Formula, Symmetry, System, Method, Remark, Surface energy per unit area [J m⁻²]
C49 TiSi2(001) slab, Cmcm, 8.9 Å thick film, GGA-PBEsol, -, 1.85
In3PAs2(11-20) slab, P3m1, 4.3 Å thick film, PBE+D3(BJ), doubtful: it includes the strain energy of another functional's geometry, 0.61
Ga2BAs3, P3m1, "(11-20) surface, 5.8 Å film", GGA-PBE, -, 0.48
Ti2HfN3(110) slab, I4/mmm, 6.5 Å thick film, GGA-PBE, -, 1.29